- orthorhombic Cu2MnZrS4 in Fmm2, neutral Cu monovacancy, 32-atom cell, from the pure elements: DFT-PBEsol defect formation energy 0.94 eV